{"formula": "o-hafnium dioxide", "sg": "Pca2_1", "case": "lead incorporated on the hafnium sublattice (PbHf), under the most favourable growth conditions for the dopant, Δμ_Pb = -1.39 eV and Δμ_Hf = -9.15 eV relative to the elemental phases", "xc": "r²SCAN with HSE06 band edges", "remark": "not checked against measurements", "charge-state 0 formation energy (EF at the VB maximum) [eV]": 1.29, "charge-state -1 formation energy (EF at the VB maximum) [eV]": 4.38, "charge-state -2 formation energy (EF at the VB maximum) [eV]": 7.29, "defect formation enthalpy with the Fermi energy at midgap [eV]": 1.20}
{"formula": "the gas-phase dissociative ionization e⁻ + ZrF3(NH2) → ZrF2(NH2) + F⁺ + 2 e⁻", "xc": "r²SCAN-D4//ωB97X-D3(BJ)", "remark": "not checked against measurements", "thermochemical reaction threshold ΔE(0 K) [eV]": 24.16}
{"formula": "an adlayer of HCOO on Ir(111)", "case": "1.03 nm² cell", "xc": "rev-vdW-DF2", "φ (coverage 8.7 nm⁻²) [eV]": 5.18, "average Bader charge per adsorbate at a coverage of 8.7 nm⁻² [e]": -0.46, "φ (coverage 9.7 nm⁻²) [eV]": 6.20, "average Bader charge per adsorbate at a coverage of 9.7 nm⁻² [e]": -0.45}
{"formula": "amorphous InGaZnO4", "case": "O atom (of a hydroxyl; neighbours Zn at 2.10 Å (which has 5 O), In at 2.12 Å (6 O), In at 2.25 Å (6 O); H at 0.975 Å; 0.98 Å from the defect) at interstitial H (charge -1; as a hydroxyl; nearest metals Zn at 2.1 Å, Ga at 2.4 Å, In at 2.5 Å, Zn at 2.6 Å and Zn at 2.7 Å)", "xc": "HSE06 on r²SCAN geometries", "remark": "such values missed their lab check; a learned potential made the glass; metals trap two of the electrons, and in HSE06 such forms are almost never as stable as charge +1; includes a lasting rearrangement of the glass", "C_Q(¹⁷O) [MHz]": -5.51, "quadrupole asymmetry parameter η": 0.70}
{"formula": "Mo(110) (clean surface)", "case": "ordered monolayer of the sulfonic acid C18H38O3S (R-SO3H → RSO3* + ½ H2, R = octadecyl), 4.09 × 10¹⁴ molecules/cm², 2 per cell", "xc": "r²SCAN+rVV10 on rev-vdW-DF2 geometries", "remark": "not checked against measurements", "per-molecule reaction energy ΔEr (from the uncoated surface and gaseous reactant, ΔEr < 0 favorable) [eV]": -4.15, "bare-surface work function Φ0 [eV]": 4.77}
{"formula": "junction of face-centered cubic copper (111) with OsAl(110) in the CsCl structure", "case": "bottom-to-top order, 12:5 surface-cell match, maximum strain 1.7%, 5° twist between close-packed rows of successive crystals", "xc": "r²SCAN + Landauer transport", "remark": "this method missed its lab check on sharp joins of pure metals; an idealized interface", "areal resistance [fΩ m²]": 1.07, "1 − T̄ for electrons incident from the lower Cu (T̄ = mean transmission probability) [%]": 52.7, "mean electron reflection probability, upper OsAl side [%]": 60.3, "ballistic Landauer conductance per unit area [×10¹⁵ S/m²]": 0.5271}
{"formula": "AlBaFGe", "sg": "P4/nmm", "case": "crystal structure from r2SCAN", "xc": "r²SCAN + Boltzmann transport with a constant relaxation time", "remark": "this method missed its lab check on Hall coefficients for a constant mean free path; the mean Hall coefficient's sign depends on the scattering that is assumed; may not be converged; so anisotropic that a polycrystal's value can lie far from the mean; numerically unsure, as it hardly conducts in one direction", "ordinary Hall effect (OHE) coefficient in a weak a-axis magnetic field at 295 K (negative for electrons) [×10⁻¹⁰ m³/C]": -59.7, "low-field ordinary Hall coefficient RH at 295 K for B ∥ c [×10⁻¹⁰ m³/C]": -25.4, "orientationally averaged weak-field ordinary Hall coefficient at 295 K [×10⁻¹⁰ m³/C]": -48.3}
{"formula": "gas-phase dissociative ionization e⁻ + ReO2Me → ReO2⁺ + CH3 + 2 e⁻", "xc": "CCSD(T)//ωB97X-D3(BJ)", "remark": "not checked against measurements; some of this molecule's thresholds have a large triples correction; a ground state's spin is unsure", "thermochemical reaction threshold ΔE(0 K) [eV]": 12.57}
{"formula": "D022 TaPd3", "sg": "I4/mmm", "case": "averaged over orientations, single crystal with fully diffuse surfaces", "xc": "r²SCAN + SOC + a Boltzmann size-effect model", "remark": "not checked against measurements; its bulk resistivity comes from a calculation that missed its lab check", "resistivity at 295 K for a film thickness of 5 nm [micro-ohm cm]": 25.4, "resistivity at 295 K for a film thickness of 10 nm [micro-ohm cm]": 18.3, "resistivity at 295 K for a film thickness of 20 nm [micro-ohm cm]": 14.4, "resistivity at 295 K for a film thickness of 50 nm [micro-ohm cm]": 12.0}
{"formula": "(2×1)-reconstructed Si(100) surface with each dimer atom capped by one Cl", "case": "surface Si atom (bonded to 3 Si, and to I of the adsorbate; 1.9 Å below the adsorbate-free surface's top heavy atom) beside reacted HfI4 (split into ClHfI3 (with Cl from the slab, with no bond to the surface) and I (on Si)), coverage = 0.85/nm2", "xc": "PBEsol ΔSCF on r²SCAN+rVV10 geometries", "remark": "its lab check passed, but had no case like this; other products may be lower", "BE(Si 2p3/2) relative to E_vac of the surface prior to adsorption (single-line experimental calibration) [eV]": 105.57, "Si 2p3/2 binding energy shift relative to the substrate peak [eV]": 0.56}
{"formula": "the gas-phase reaction HN(CH3)2 + Si(CH3)(OSiH3)3 → CH4 + Si(OSiH3)3(N(CH3)2)", "case": "second reactant: a molecular model of a methyl; surface modeled: a low-k organosilicate", "xc": "PBE0-D3(BJ)//ωB97X-D3(BJ)", "remark": "not checked against measurements", "activation enthalpy ΔH‡ at 298 K for the singlet pathway from isolated reactants [kJ/mol]": 163.0}
{"formula": "reaction Ru(C6H6)(chd)* → Ru(cyclo[CCHCHCHCHCH])(chd)* + H* on Ru(0001) precovered with 5.0 O per nm²", "case": "1.59 nm² cell, chd: 1,3-cyclohexadiene", "xc": "rev-vdW-DF2", "remark": "this method missed its lab check on clean surfaces' barriers", "activation energy (Ea) relative to the adsorbed reactant state [eV]": 0.56, "transition-state energy relative to that on the clean surface, both referenced to the gas phase [eV]": -0.01}